- In4B2N3P3 (P3m1): rev-vdW-DF2 calculated E_gap 0.0 eV